Calculations on the (100) surface of Al₃Nb₃C in Fd3̄m, no. 227 with r²SCAN yield a surface energy of 2.50 J m-2.
Calculations on the (011) surface of BeZn₇Hg₈S₁₆ in P1, no. 1 with r²SCAN yield a surface energy of 0.37 J m-2.
Calculations on the (211) surface of pyrochlore lutetium titanate in Fd3̄m, no. 227 with r²SCAN yield a surface energy of 1.64 J m-2.
Calculations on the (211) surface of ZrLa₃O in Pm3̄m, no. 221 with PBEsol yield a surface energy of 1.17 J m-2.